crystal, symmetry, case, theory, remark, result
CsRbAg2SSe, Pm, -, PBEsol, doubtful: it relaxed to a cell whose proportions differ from the given one's by over 8%, calculated E_gap 1.7 eV
Mg2LaSi2, I4/mmm, "neutral La-on-Mg antisite, 25-atom cell, from the pure elements", LAK, doubtful: it includes the strain energy of another functional's geometry, formation enthalpy 1.1 eV